1. cubic Co₈Fe₄AlSi₃ (#221): TASK computed energy band gap 0.00 eV
2. orthorhombic BaSrZr₂O₆ (#44), uniaxial [100] strain of -2%: AM05 computed energy band gap 3.44 eV
3. Ti2Nb2MoNi (P4mm): HSE06 hybrid DFT computed energy band gap 0.00 eV
4. Bi-IV, -3% strain along the [010] axis, no transverse cell relaxation: HSEsol computed energy band gap 0.00 eV [experiment: Bi (phase not stated): band gap 0.8 eV (monolayer, planar honeycomb bonded to SiC(0001), topologically nontrivial gap)]
5. cubic LaIr₂ (#227): DFT (PBEsol) computed energy band gap 0.00 eV [experiment: band gap 0 eV (a metal, no gap)]
6. hexagonal Co₄InNi (#187): HSEsol computed energy band gap 0.00 eV
7. hexagonal CsZrI₃ (#194), with the lattice vectors of CsTiI₃: HSE06 hybrid DFT computed energy band gap 0.00 eV
8. FePt4PdAs (P4/mmm), on the lattice of FePt4PdP: DFT-LDA computed energy band gap 0.00 eV